First-principles data

A Ga(Pt) center (next to 6 Cu and 6 Pt) in trigonal IrPt₂Cu₃ intermetallic [P3m1] (x_Ga = 25%) was studied in r²SCAN, where its average DOS within approximately ±0.4 eV of the Fermi level equals 0.651 states/eV per atom, its spin polarisation of the electronic states near the Fermi level equals -9.20 % and its maximum site-projected spin moment equals 0.728 μ_B.